DFT results

With PET-OMAD-S (machine-learned potential), we obtain for NaAgLiRhH6 (F-43m) (remark: doubtful: the cell and its end members may not have kept one structure) an energy of mixing from Na2LiRhH6 and Ag2LiRhH6 in the Fm-3m structure of -7.513 meV/atom.